Compound; Symmetry; System; Method; Remark; Result
amorphous 5:1:3 indium-gallium-zinc oxide; -; O atom (bonded to 3 In and 1 Zn at 2.10 to 2.14 Å), defect-free, melt-quenched sample 4; r2SCAN with semicore states; "such values missed their lab check; a learned potential made the glass"; electric quadrupole coupling constant C_Q of the O-17 nucleus -2.92 MHz
interstitial H at the coincidence interface of B20 CoSi(001) with O-terminated α-quartz SiO2(0001); -; one solute atom per 1.54 nm², matched at 8:7 surface cells, rotated by 0°, SiO2 strained by 2.9% and 1.8%; RPBE; "not checked against measurements; an idealized interface, with no sites tried inside the SiO2; the partner has distorted; the host has moments that may be an artifact; the interface was relaxed in a higher electronic state"; interstitial segregation energy from bulk CoSi at the lowest-energy segregation site (negative if exothermic) -1.06 eV
Ta((CH3)3CN)(HN(CH3)2)(N(CH3)2)2(NH2) adsorbed on N-terminated ε-TaN(10-11); -; -; rev-vdW-DF2; this method missed its lab check; reaction energy to form it from solid tantalum and gaseous CH₄, NH₃ and H₂ 3.02 eV
alpha-GaN; -; Ga-vacancy-assisted migration of Ga-site Y, path: the lowest for long-range travel within one plane, charge -3; r²SCAN; "a rival form or path lies close; not checked against measurements"; "migration barrier at a hydrostatic volumetric strain of -1.5% 2.578 eV; migration barrier at a hydrostatic volumetric strain of +1.5% 2.430 eV; migration barrier Em (ε_biaxial = -2%, (001) plane) 2.751 eV; migration barrier Em (ε_biaxial = +2%, (001) plane) 2.170 eV; migration energy at -1% strain under uniaxial stress along [100], most favorable orientation 2.663 eV; migration energy at +1% strain under uniaxial stress along [100], most favorable orientation 2.508 eV"
an O vacancy holding two H in amorphous In-Ga-Zn oxide (In:Ga:Zn = 2:1:3); -; mean over sites; HSE06 (relaxed in HSE06); "a learned potential made the glass; not checked against measurements"; minimum one-step diffusion barrier for H hopping between metal neighbors in the 0 charge state 0.65 eV
SnS-type GeS monolayer; -; zigzag-direction strain of +2%, laterally clamped, geometry optimization from a polar state; HSE06 on r2SCAN+rVV10 geometries; not checked against measurements; "valence band maximum at the Γ point with respect to the top-surface vacuum level -5.560 eV; conduction band edge at a fraction 0.77 of the path from Γ to Y with respect to the vacuum level above the slab -3.078 eV"
Cu; #225; free-standing [111] nanowire (d = 0.57 nm), periodic cell of 14 atoms, current parallel to the wire, at 300 K; RPBE on rescaled r2SCAN geometries; "not checked against measurements; very sensitive to the Fermi level"; "ballistic conductance Gb 1.92 G₀; Sharvin conductance per unit cross section GSh/A 0.546 ×10¹⁵ S/m²; ballistic conductance per unit area normalised by its bulk value 0.512; (σ/τ)/(σ/τ)_bulk at equal constant τ 0.241"
bare (010) surface of NiSi (space group Pnma, b < a and b < c); -; Ni atom (bonded to 8 C) of intact adsorbed NiCp2, coverage = 0.89/nm2; r2SCAN on r2SCAN+rVV10 geometries; "the thin slab distorts; the surface is metastable, as it has a lower form; partly dissociated, with a bond stretched by over 18%; a charge-transfer final state, so the main line may lie higher"; "final-state Bader charge of Ni, including the core-hole charge 0.66 e; Bader electrons gained by the adsorbate upon core-hole creation (overestimates the charge transfer) 0.76"
elementary step CCCC* → 2C2* on the Rh(211) surface; -; -; RPBE//rev-vdW-DF2; not checked against measurements; reaction energy with each species adsorbed separately -0.75 eV
adsorbate-free m-HfO₂(1̄11); -; ligand transfer O* + TiF4 → O-TiF3* + F*, which hands F to a top Hf atom (originally bonded to 6 O), 1.31 nm² surface cell; transition-state theory on HSE06-D3(BJ)//r2SCAN+rVV10; "not checked against measurements; a higher saddle may lie on the way; the barrier may be largely the molecule's release from another site"; "log10 of the unimolecular rate constant in s⁻¹ at 150 °C, adsorbed state to transition state 10.5; log10 of the unimolecular rate constant in s⁻¹ at 250 °C, adsorbed state to transition state 11.2; log10 of the unimolecular rate constant in s⁻¹ at 350 °C, adsorbed state to transition state 11.6"
(101̄4) NiCl₂; -; reaction Ni* + Cl* + Hacac(g) → Ni(acac)* + HCl(g) at a top Ni atom (originally bonded to 5 Cl), 1.44 nm² surface cell; ωB97M-V//r2SCAN+rVV10; not checked against measurements; ΔE_rxn for the ligand-uptake step 0.07 eV
germanium dangling bond with two Si back-bonds and one Ge back-bond near the SiO₂/Si₀.₂₅Ge₀.₇₅(001) interface, Si₀.₂₅Ge₀.₇₅ relaxed; -; at a depth of 0.9 Å in the Si₀.₂₅Ge₀.₇₅ from interface 1; HISS; "one site in one model; shallow levels aren't counted"; "preferred charge state in the p-type limit (Fermi level at the Si₀.₂₅Ge₀.₇₅ VBM) 0.00 e; stable charge q at the Si₀.₂₅Ge₀.₇₅ conduction-band edge Fermi level position -1 e"